formula & space group & case & theory & result \\
\hline
Pr$_{3}$TiSb$_{5}$ & P6$_{3}$/mcm & (0001) face, terminated by a half layer of TiSb$_{2}$ over Pr$_{3}$Sb$_{3}$ & r²SCAN+rVV10 & shift of the outer Ti atoms toward the vacuum, relative to the slab midplane -0.45 Å; shift of the outer Sb atoms toward the vacuum, relative to the slab midplane -0.19 Å \\
NaYbS$_{2}$ & R-3m & (10-14) face, terminated by S over NaYb & r²SCAN & shift of the outer S atoms toward the vacuum, relative to the slab midplane 0.04 Å \\
Sr3Sc2O5Te & P4/mmm & (001) surface, ending in half a plane of Te over Sr & r²SCAN & shift of the outer Te atoms toward the vacuum, relative to the slab midplane -0.29 Å \\
rock-salt LaSe & Fm-3m & (100) surface, ending in LaSe over LaSe & r²SCAN+rVV10 & shift of the outer La atoms toward the vacuum, relative to the slab midplane -0.18 Å; shift of the outer Se atoms toward the vacuum, relative to the slab midplane 0.18 Å \\
LaFe$_{2}$Ge$_{2}$ & I4/mmm & (103) face, terminated by Fe over Ge & r²SCAN & shift of the outer Fe atoms toward the vacuum, relative to the slab midplane -0.56 Å \\
Zr$_{5}$CuBi$_{3}$ & P6$_{3}$/mcm & (11-20) face, terminated by Bi over Zr, 2 Bi, 2 Zr and Zr$_{4}$Cu$_{2}$ & r²SCAN & shift of the outer Bi atoms toward the vacuum, relative to the slab midplane -0.45 Å \\
BaSbF$_{5}$ & Pbcm & (100) face, terminated by 2 F over Sb & r²SCAN & shift of the outer F atoms toward the vacuum, relative to the slab midplane -0.11 Å \\
Nb$_{5}$Si$_{3}$ (pentaniobium trisilicide) & I4/mcm & (101) face, terminated by a half layer of Si over Nb & r²SCAN & shift of the outer Si atoms toward the vacuum, relative to the slab midplane -0.24 Å \\